Computed values

Task: estimate the DFT-LDA result for cubic Al-In compound Al7In [Fm-3m].
Answer: electronic density of states near the Fermi level (within about 0.2 eV) 0.418 states/eV per atom

Q: What does DFT (PBEsol) give for orthorhombic Mo-Cu-Ag compound Mo2Cu3Ag3 [Amm2] (remark: without LO-TO splitting)?
A: The highest-frequency Γ mode without LO–TO splitting is 234 cm^-1.